First-principles data

| Crystal | System | Method | Remark | Mean bond distance of the stretching bonds [angstrom] |
|---|---|---|---|---|
| OH-terminated amorphous SiO2 (4.1 OH nm⁻²) | band of the antisymmetric C-H stretch of CH3 bonded to N (the highest in wavenumber of 3 such; one mode per cell) at the reacting site before the step O-H* + (O)2Hf(NEtMe)2* → (O)3Hf(NEtMe)* + HNEtMe (earlier: Hf(NEtMe)4 binds at O-H and loses NEtMe as HNEtMe, then the grafted group loses NEtMe as HNEtMe to another O-H), lateral cell size 1.5 nm² | GGA-PBEsol | one small patch, and a learned potential made the glass | 1.102 |